Computed values

Within r2SCAN + spin-orbit coupling, Cs5Cd2Tl11 (#38) (geometry optimized at the r²SCAN level, axis convention a < c < b) is found to have a ballistic conductance per area (across the (001) plane) of 0.0186 ×10¹⁵ S/m², a ballistic conductance per area (across the (100) plane) of 0.109 ×10¹⁵ S/m², a ballistic conductance per area (across the (010) plane) of 0.0235 ×10¹⁵ S/m², a ballistic conductance per area (across the (110) plane) of 0.105 ×10¹⁵ S/m², a ballistic conductance per area (across the (101) plane) of 0.101 ×10¹⁵ S/m² and a ballistic conductance per area (across the (011) plane) of 0.0213 ×10¹⁵ S/m².

the first transition state in the aqueous cleavage of the Si-O bond of Si(CH=CH2)(OH)2-OSiH3 (a cluster model of a low-k film or a silane's monolayer) by HF (3 further explicit waters, etchant at 1 mol/L, associative path; at this point: Si-F forms and 2 H transfers) was studied in B3LYP-D4/C-PCM, where its Si-O distance (bond to the leaving group) equals 1.707 Å, its magnitude of the imaginary frequency equals 457 cm-1, its Si-F distance (forming bond) equals 1.951 Å and its angle between the forming bond and the bond to the leaving group equals 176 degrees.

Within r2SCAN + spin-orbit coupling + Boltzmann transport with a constant relaxation time, Ca5Pd6Ge6 (#229) (geometry optimized at the r²SCAN level) (remark: the same calculation in r2SCAN missed its lab check on Hall coefficients for a constant mean free path; the mean Hall coefficient's sign depends on the scattering that is assumed) is found to have an ordinary weak-field Hall coefficient at 295 K (negative if electron-like) of -0.225 ×10⁻¹⁰ m³/C.

A Zn atom (bonded to 4 O at 1.89 to 2.01 Å; 6.5 Å into the amorphous In3GaZn2O8 from the interface) in a stack of amorphous Al2O3 on amorphous In3GaZn2O8 was studied in HSE06 (remark: one small model of the interface), where its intrinsic-atomic-orbital (IAO) charge of Zn (ground state) equals 1.53 e.

the gas-phase reaction BiMe2(nPr) → BiMe2 + nPr was studied in r2SCAN-D4//PBE0-D3(BJ) (remark: not checked against measurements), where its bond dissociation enthalpy at 298 K equals 181.0 kJ/mol.

Within transition-state theory on optB88-vdW//r2SCAN+rVV10, the reaction [C2H5S]* + HfCp(NMe2)3 → NMe2* + [C2H5S]Hf(C5H5)(NMe2)2 (HfCp(NMe2)3 = (cyclopentadienyl)tris(dimethylamido)hafnium) at a full inhibitor layer of ethanethiol (bound by EtSH → C2H5S* + ½ H2; 6.3 per nm²) on pristine Ru(0001) (lateral cell area 1.57 nm², under 10 Pa of gas) (remark: not checked against measurements; a structure isn't fully relaxed; an inhibitor lifts off the surface, over an unknown barrier; from a constrained structure, not a true saddle; the final products' energy is unknown; with estimated vibrations) is found to have a log10 of the net rate per site in s⁻¹, ignoring competing reactions (150 °C) of -58.0, a log10 of the net rate per site in s⁻¹, ignoring competing reactions (250 °C) of -48.2 and a log10 of the net rate per site in s⁻¹, ignoring competing reactions (350 °C) of -41.6.

A C atom (in C14H17Ru; bonded to H and 2 C, and to 2 Ru of the surface) of reacted Ru(EtCp)2 (split into C14H17Ru (on Al and Ru) and H (on Ru)) on clean RuAl(110) surface (areal coverage of 1.00 per square nanometer) was studied in r2SCAN+rVV10 (remark: other products may be lower), where its bond length C-H equals 1.21 Å, its shortest bond length C-C equals 1.47 Å, its longest bond length C-C equals 1.50 Å, its shortest bond length C-Ru (to the surface) equals 2.13 Å, its longest bond length C-Ru (to the surface) equals 2.33 Å and its height above the adsorbate-free surface's top heavy atom equals 1.8 Å.

Cl migration by the interstitial mechanism in rutile SnO2 (P42/mnm) (path: the lowest for long-range travel along one line, charge +1) was studied in HSE06 (remark: a rival form or path lies close; not checked against measurements), where its lowest principal value of the saddle's elastic dipole less the ground state's orientation average (positive if it expands the crystal) equals -15.7 eV, its middle principal value of the saddle's elastic dipole less the ground state's orientation average (positive if it expands the crystal) equals -9.5 eV and its highest principal value of the saddle's elastic dipole less the ground state's orientation average (positive if it expands the crystal) equals 19.2 eV.

the gas-phase abstraction pathway from Al(CH3)3 + CH3 to Al(CH2)(CH3)2 + CH4 was studied in transition-state theory with Eckart tunneling on r2SCAN-D4//ωB97X-D3(BJ), where its log10 of the rate constant in cm³ molecule⁻¹ s⁻¹ (100 °C, high-pressure limit) equals -16.1, its log10 of the rate constant in cm³ molecule⁻¹ s⁻¹ (200 °C, high-pressure limit) equals -15.4, its log10 of the rate constant in cm³ molecule⁻¹ s⁻¹ (300 °C, high-pressure limit) equals -14.9 and its log10 of the rate constant in cm³ molecule⁻¹ s⁻¹ (400 °C, high-pressure limit) equals -14.5.

Within r2SCAN+rVV10, the reaction N-H* + SiH2(NEt2)2 → N-SiH2(NEt2)* + HNEt2 (first ligand exchange) on β-phase Si3N4(0001) with surface group densities of 6.0 nm⁻² (NH2) and 6.0 nm⁻² (NH) (periodic surface cell, 1.50 nm²) is found to have a zero-point correction to the activation barrier (from the adsorbed state) of -0.05 eV, a zero-point correction to the transition-state energy (relative to the separated reactants) of -0.05 eV, a zero-point correction to the adsorption energy before reaction of 0.01 eV and a zero-point correction to the reaction energy (from the separated reactants to the separated products) of 0.01 eV.

Within r2SCAN, rock salt Al0.75Sc0.25N with Be on 6.25% of the cation sites and compensating vacancies on 2.08% of the N sites (stress-free, one quasi-random Al33Sc12Be3N47 cell) (remark: the same calculation in r2SCAN+rVV10 missed its lab check) is found to have an energy relative to the wurtzite phase of 200.4 meV per formula unit.

a self-supporting (110)-cut sheet of tetragonal anatase (I41/amd) TiO2 made up of 12 layers of cations (1 H2O adsorbed on each surface per 25 Å² cell) was studied in LDA on r2SCAN+rVV10 geometries (remark: not checked against measurements; sensitive to the arrangement of H), where its magnitude of the difference between its faces' vacuum levels equals 0.00 eV.

A C atom (in CH3; bonded to 3 H, and to Si of the surface; 1.5 Å above the adsorbate-free surface's top heavy atom) of reacted GaMe3 (split into CH3Ga (on Ni and Si) and 2 × CH3 (on Si)) on bare Pnma-NiSi(010) (shortest cell edge along b) (areal coverage of 0.89 per square nanometer) was studied in PBEsol ΔSCF on r2SCAN+rVV10 geometries (remark: its lab check passed, but had no case like this; the thin slab distorts; the surface is metastable, as it has a lower form; other products may be lower), where its core-level C 1s binding energy (from the Fermi level, calibrated to one measured line) equals 283.75 eV.

Within r2SCAN+rVV10, one H2O molecule in a-Si4O5N2 (site: one cell's bottleneck, ring: 6 Si, 3 N, 3 O, center to nearest atom of undisturbed glass: 1.77 Å, shortest contact: H–N 1.87 Å) (remark: not checked against measurements; a learned potential made the glass; for the intact gas, which may also react with the glass) is found to have a barrier to permeation (highest point of the easiest path through the glass, relative to the free gas) of 0.42 eV, a barrier to diffusion (highest point of the easiest path through the glass, relative to the lowest site) of 1.01 eV and a zero-point correction to the barrier to permeation of 0.12 eV.

O-deficient t-Hf0.5Zr0.5O2 (P42/nmc) with 3.12% of O sites vacant and uncompensated (zero stress, one Hf16Zr16O62 special quasirandom structure (SQS)) was studied in r2SCAN+rVV10 (remark: not checked against measurements), where its Hill bulk modulus equals 199 GPa and its Hill shear modulus equals 71 GPa.

the gas-phase dissociation Se(tBu)Cl → Se(tBu) + Cl was studied in r2SCAN-D4//ωB97X-D3(BJ) (remark: not checked against measurements), where its bond dissociation energy at 0 K equals 2.77 eV.

The mean line of the regular Al atoms inside the AlAs in a stack of coherently strained AlAs on GaAs(001) was studied in HSE06 ΔSCF (remark: one small model of the interface), where its core-level Al 2p binding energy (from the valence band maximum of GaAs, calibrated to one measured line) equals 73.32 eV.

vacant O site near the boundary between non-crystalline Al2O3 and non-crystalline InGaZnO4 (d = 2.0 Å from interface 1 into a-Al2O3, first shell 2 Al / 1 In) was studied in HSE06 (remark: one site in one model; a metastable level; this method missed its lab check), where its transition level above valence band of amorphous InGaZnO4 (+1/0) equals 2.37 eV, its transition level below conduction band of amorphous InGaZnO4 (+1/0) equals 0.26 eV, its transition level above valence band of amorphous Al2O3 (+1/0) equals 2.05 eV and its transition level below conduction band of amorphous Al2O3 (+1/0) equals 3.39 eV.

Ti at the Σ17 (410)[001] symmetric tilt grain boundary in fcc Cu (one solute atom per 0.79 nm²) was studied in r2SCAN (remark: not checked against measurements), where its free-surface segregation energy from a substitutional site in bulk Cu (negative if bound) (solute at its most stable site on either fracture surface) equals -0.29 eV.

Within HSE06 on r2SCAN geometries, glide on (001) with slip vector 1/2[110] in ZnSe (#216) (d = 1.42 Å between the atomic planes on either side of the cut) (remark: not checked against measurements) is found to have a unstable stacking fault energy (relaxed only along the normal) of 1696 mJ/m².

Within ωB97X-D3(BJ), gaseous TaCl3Br⁻ (triplet, anion of: bromotrichlorotantalum) (remark: a ground state's spin is unsure) is found to have a zero-point energy of 0.095 eV, a lowest harmonic wavenumber of 23 cm-1 and a highest harmonic wavenumber of 341 cm-1.

Within optB88-vdW//rev-vdW-DF2, HBr adsorbed on the Si-terminated Mo5Si3(110) surface (remark: the same calculation in rev-vdW-DF2 missed its lab check on binding energies) is found to have a harmonic free energy of adsorption at 10 Pa (200 °C) of 0.65 eV, a harmonic free energy of adsorption at 10 Pa (300 °C) of 0.85 eV and a harmonic free energy of adsorption at 10 Pa (400 °C) of 1.06 eV.

Within B3LYP-D4/C-PCM with no outer waters, the [Ga(NH3)4(H2O)2]³⁺ complex in water (octahedral, S = 0) is found to have a O-H bond length of the most positive H of 0.973 Å, a zero-point energy of 543.9 kJ/mol and a coordination number of Ga of 6.

perovskite CaTiO3 ((001) film at +2% biaxial strain, space group Pmn21, pseudocubic axes a ≤ b) was studied in LDA (remark: the same calculation in PBEsol on the r2SCAN+rVV10 structure missed its lab check), where its optical permittivity along a equals 5.99, its optical permittivity along b equals 5.99 and its optical permittivity along c equals 6.21.

the dissociative (e,2e) reaction of gas-phase GeH2(OH)2 leading to neutral GeH(OH)2 and the H⁺ ion was studied in B2GP-PLYP-D3(BJ)//ωB97X-D3(BJ) (remark: not checked against measurements), where its thermochemical threshold energy at 0 K equals 17.03 eV.

an adatom of Se on the Se face on free-standing monolayer WSSe (Janus 2H) was studied in HSE06, where its most stable charge with Fermi level in mid gap equals 0.00 e and its only stable charge equals 0.00 e.

An N atom (bonded to 3 Si at 1.69 to 1.78 Å; 0.0 Å from the defect's centre; 0.2 Å into the Si from the interface) at an N dangling bond (backed by two Si) (charge +1; 0.2 Å into the Si from the interface) in a stack of nitrided SiO2 layer on (110)-oriented Si was studied in HSE06 ΔSCF (remark: atoms' shifts narrowly missed their lab check; one small model of the interface; the defect has rebonded away from its first site), where its core-level N 1s binding-energy shift (relative to the same atom without the defect) equals 0.76 eV.

The complex formed by a B dopant on a C site and a B dopant on a C site in 4H-SiC (4H polytype, charge -1, spin 1/2, on the quasi-cubic site of C and the quasi-cubic site of C, about Cs symmetry, nucleus: Si with 3 C at 1.89 to 1.90 Å and 1 B at 1.92 Å, 1.92 Å from the atom with the most spin, mean of 2 alike) was studied in DD-PBE0 on HSE06 geometries, where its net spin on the atom (in its Voronoi cell) equals 0.003 electrons.

Within rev-vdW-DF2, SiH3 adsorbed on C54-TiSi2(111) with Si termination (remark: this method missed its lab check) is found to have a formation energy (against SiH4(g) and H2(g)) of -0.40 eV.

Within HSE06 (relaxed in HSE06), O-site F in amorphous In-Zn mixed oxide ([In]:[Zn] = 1:5) (O site whose first shell was Zn (1.90, 1.91, 1.92 Å) and In (2.30 Å), electron chemical potential at the CBM, atomic chemical potentials set by ½F2 and ½O2) (remark: a learned potential made the glass; not checked against measurements; one site in one model; may include the glass's own relaxation; the ion has left its site, so it's more like an interstitial near a neutral vacancy) is found to have a formation energy (charge -1) of 0.29 eV.

Within LC-ωPBE-D3(BJ)/SMD//B3LYP-D4, the aqueous cleavage of the Si-O bond of Si(CH=CH2)(OH)2-OSiH3 (a cluster model of a low-k film or a silane's monolayer) by HF with H3O⁺ (extra explicit H2O: 3, etchant: 1 mol/L, preassociated, mechanism: associative) (remark: this method missed its lab check; the change with temperature is unreliable) is found to have a log10 of the Eyring rate per bond in s⁻¹ (80 °C, 1 mol/L of preassociated etchant) of 1.0.

Within PBEsol, La2MgCu2 (#127) (geometry optimized at the r²SCAN level) is found to have a product ρλ of resistivity and mean free path (constant mean free path, along a) of 16.0 ×10⁻¹⁶ Ω m², a product ρλ of resistivity and mean free path (constant mean free path, along c) of 15.2 ×10⁻¹⁶ Ω m² and a product ρλ of resistivity and mean free path (constant mean free path, from the conductivity's mean over directions) of 15.7 ×10⁻¹⁶ Ω m².